DFT results

corundum (Al2O3), V_O-C_O, net spin 1 μB at charge -1 and 0 μB at charge -2, in a metastable form at charge -1 / HISS / configuration coordinate displacement ΔQ for the -1/-2 transition 1.70 amu^½ Å / maximum ionic displacement between the -1 and -2 charge states 0.18 Å
Ga_Hf defect near the interface between amorphous HfO2 and the amorphous InGaZnO4 beneath it, 2.0 Å into the amorphous HfO2 from interface 2, at a site bonded to 6 O / HSE06 (remark: one site in one model; a metastable level; involves a charge at which the stack's own anions bond to each other; not converged with the cell's size; this method missed its lab check; includes rebonding) / configuration coordinate displacement ΔQ for the +1/0 transition 14.9 amu^½ Å
beta-Si3N4 (space group No. 176), Si_N-B_Si, on the N site with 3 Si neighbours at a mean 1.73 Å, net spin 1 μB at charge -1 and 0 μB at charge -2, in a metastable form at charge -2 / HISS (remark: one charge is never the lowest (negative U); the same atoms are lower as another defect) / configuration coordinate displacement ΔQ for the -1/-2 transition 0.96 amu^½ Å / maximum ionic displacement between the -1 and -2 charge states 0.13 Å
4H-SiC (space group No. 186), V_Si-P_Si, on the hexagonal site of Si and the quasi-cubic site of Si, net spin 2 μB at charge -1 and 1 μB at charge -2 / HISS / configuration coordinate displacement ΔQ for the -1/-2 transition 0.77 amu^½ Å / maximum ionic displacement between the -1 and -2 charge states 0.07 Å